Calculated properties

Task: estimate the r²SCAN+U result for PaPuMoO6 [P-31c, No. 163].
Answer: magnetization 0.63 T

Q: What does r²SCAN give for ZrFeAs [I4/mmm, No. 139]?
A: The magnetization is 0.59 T and the spin polarization ratio at the Fermi level is -6 %.